According to optB88-vdW//rev-vdW-DF2, the reaction Ru(C6H6)(chd)* → Ru(chd)* + C6H6* on Ru(0001) precovered with 1.3 chd per nm² (1.59 nm² cell, chd: 1,3-cyclohexadiene) (remark: the same calculation in rev-vdW-DF2 missed its lab check on clean surfaces' barriers; the search may have missed a lower arrangement of the layer; the path may rise further; only an estimate, as no saddle converged) has an E_TS − E_IS, with the adsorbed reactant as initial state of 0.98 eV. According to optB88-vdW//rev-vdW-DF2, the dissociation of adsorbed N₂H₄ into 2 adsorbed NH₂ on Mo(110) with 1.7 preadsorbed (CH₃)₃CN per nm² (lateral cell area: 1.75 nm²) (remark: the same calculation in rev-vdW-DF2 missed its lab check on clean surfaces' barriers) has an E_TS − E_IS, with the adsorbed reactant as initial state of 0.19 eV and a reverse barrier referenced to the products adsorbed separately of 3.00 eV.